Formula, Space group, System, Functional, Ionization potential (IP) [eV], expt.
wurtzite AlN, P63mc, "(11-20) surface, 6.2 Å film", PBEsol, 5.91, "AlN (P63mc): ionisation energy = 9.5 eV (air-exposed epitaxial film, unchanged after sputter and anneal, synchrotron ARUPS)"
orthorhombic barium dihydride(010) surface, -, 10.3 Å thick film, optB88-vdW, 3.89, -
Bi₅SbTe₉, Cm, "sheet, 1 layer thick", LDA, 5.45, -
CdI2-type hafnium disulphide, -, "sheet, 1 layer thick", HSE06, 6.93, -
HfSiC₂(112̄0) surface, R3m, 9.9 Å thick film, PBE, 3.71, -
alpha-gallia(0001) surface, R3̄c, 4.5 Å thick film, HSE06@PBE, 7.47, -
Zn₄SSe₂Te(112̄0) surface, P3m1, 6.0 Å thick film, PBEsol, 5.73, -
lutetium indium oxide LuInO₃, C2/m, "(100) facet, 11.7 Å thick film", PBE, 6.24, -